Simulation summary

Q: What does WC give for sodium carbide (Immm)?
A: The ΔEf is 0.3 eV per atom.
Measurements on Na2C2 (I41/acd) find a formation enthalpy of 4.1 kcal/mol.

Task: estimate the optPBE-vdW result for Zr4V4Sn3Ge (I4mm).
Answer: ΔEf -0.3 eV per atom

Task: estimate the r2SCAN meta-GGA result for In₂Tl₃I₅ (C2/m).
Answer: ΔEf -0.8 eV per atom

Task: estimate the HSE06 hybrid DFT result for HgMg₃S₂Se₂ (Pmm2).
Answer: ΔEf -1.2 eV per atom

Task: estimate the PBEsol+SOC result for Sn₃Ag₂Sr (P6/mmm) (remark: doubtful: it includes the strain energy of another functional's geometry).
Answer: ΔEf -0.3 eV per atom

Task: estimate the DFT (PBEsol) result for Ag₅Ni (Cmmm).
Answer: ΔEf 0.1 eV per atom

Task: estimate the HSE06 hybrid DFT result for CrBaF₆ (R3̄).
Answer: ΔEf -3.2 eV per atom

Q: What does DFT-LDA give for GaAl₃N₂AsP (Cm) (remark: doubtful: it includes the strain energy of another functional's geometry)?
A: The ΔEf is -0.7 eV per atom.

Q: What does MS0 give for K₂NaCl₃ (I4/mmm)?
A: The ΔEf is -2.0 eV per atom.

Task: estimate the TM result for SnLuLa₂N (P4/mmm) (remark: doubtful: the cell isn't fully relaxed).
Answer: ΔEf -1.1 eV per atom

Task: estimate the DFT-LDA result for Pt₂ZrSe₄Te₂ (P3m1) (remark: doubtful: it includes the strain energy of another functional's geometry).
Answer: ΔEf -0.6 eV per atom

Task: estimate the optB88-vdW result for Ga₄Au₄ZrHfBa₂ (Imm2) (remark: doubtful: it includes the strain energy of another functional's geometry).
Answer: ΔEf -0.6 eV per atom

Task: estimate the vdW-DF-cx result for Mg₃CaC₆ (Pm) (remark: doubtful: it includes the strain energy of another functional's geometry).
Answer: ΔEf 0.2 eV per atom

Q: What does DFT (PBEsol) give for Ti2NbC2Si (P63mc)?
A: The ΔEf is -0.8 eV per atom.

Q: What does DFT (PBEsol) give for HfIrRhSn (I-4m2)?
A: The ΔEf is -0.7 eV per atom.

Task: estimate the SevenNet-l3i5 (machine-learned potential) result for Zn₃MgS₃Se (R3m).
Answer: ΔEf -0.9 eV per atom

Task: estimate the r2SCAN+rVV10 result for TiHgCu₂S₄ (I4̄2m).
Answer: ΔEf -0.8 eV per atom

Task: estimate the r2SCAN meta-GGA result for Al₃In₄P₆As (R3m).
Answer: ΔEf -0.5 eV per atom

Q: What does PBEsol+D3(BJ) give for H₂InI₅ (P1)?
A: The ΔEf is -0.7 eV per atom.

Task: estimate the r2SCAN+D3(BJ) result for tellurium dioxide (Aea2) (remark: doubtful).
Answer: ΔEf -0.8 eV per atom
In the lab, TeO2 (P41212) shows a formation enthalpy of -77.1 kcal/mol (298 K).

Q: What does HSE06+D3(BJ) give for MoNbSSe₃ (P3m1)?
A: The ΔEf is -0.9 eV per atom.

Task: estimate the SevenNet-0+D3(BJ) (machine-learned potential) result for Mg₂Ca₂Se₃S (Amm2).
Answer: ΔEf -1.7 eV per atom

Task: estimate the WC result for AuIr₂Ti (P4/mmm).
Answer: ΔEf -0.4 eV per atom

Task: estimate the PET-OMAD-S+D3(BJ) (machine-learned potential) result for KLiMgTe2 (P3m1).
Answer: ΔEf -1.0 eV per atom

Task: estimate the PET-OMAD-S (machine-learned potential) result for Zn₃HgCdTe₅ (Imm2).
Answer: ΔEf -0.3 eV per atom

Task: estimate the DFT (PBEsol) result for CrBiScCuO₆ (Cm) (remark: doubtful).
Answer: ΔEf -1.8 eV per atom

Q: What does MS0 give for MoSnS₄ (R3m) (remark: doubtful: it includes the strain energy of another functional's geometry)?
A: The ΔEf is -0.4 eV per atom.

Task: estimate the r2SCAN+SOC result for Ti₃NbC₂Si₂ (Pmm2).
Answer: ΔEf -0.3 eV per atom

Q: What does r2SCAN meta-GGA give for Sn₂AlPd₉ (P3̄m1)?
A: The ΔEf is -0.5 eV per atom.

Q: What does r2SCAN meta-GGA give for Ga₃InSb₂As₂ (Amm2)?
A: The ΔEf is -0.3 eV per atom.

Task: estimate the HSE06 hybrid DFT result for Mn₈CN (Fm3̄m).
Answer: ΔEf 0.1 eV per atom

Task: estimate the rVV10 result for Sn₃Te₄ (R3̄m).
Answer: ΔEf -0.2 eV per atom